Simulation summary

1. trigonal SrCa₂CuSi₂O₈ (P3̄m1): DFT-r2SCAN formation energy -2.87 eV per atom
2. orthorhombic Hf₃TiO₈ (Pmmm): DFT-r2SCAN computed smallest direct gap 2.071 eV
3. Ba4AgAuO6 (Cmcm), at 20 GPa: DFT-HSE06 computed band gap 2.70 eV
4. monoclinic C₆H₁₄Cl₄CoP₂ (P2₁/c): B1WC computed band gap 3.77 eV
5. tetragonal Cs₂KYBr₆ (P4/mmm), P4/mmm-type order, 67% pairs of dissimilar atoms: DFT-PBEsol computed band gap 3.37 eV
6. SrCaY4O8 (Amm2), +2.4% biaxial strain in the (001) plane, other dimensions held: DFT-PBEsol energy relative to the unstrained cell 13.38 meV/atom, mean in-plane stress, positive in tension 6.239 GPa
7. rhombohedral SrMgCu₄Sn₂ (R3̄m): OFR2 density of states within about 0.2 eV of the Fermi level 0.306 states/eV per atom
8. tetragonal NbO₂ (I4₁/amd): DFT (LDA) (remark: doubtful: it includes the strain energy of another functional's geometry) energy relative to the I41/a structure 24.27 meV/atom